Computed values

r²SCAN on HSE06 geometries gives Ge on Si's site next to interstitial Si in diamond cubic Si (Fd-3m) (charge +1, spin 1/2, about Cs symmetry, nucleus: Si with 4 Si at 2.35 to 2.37 Å, 4.48 Å from the atom with the most spin, mean of 2 alike) (remark: this charge is never the stable one) a local spin population from Voronoi analysis of 0.026 electrons.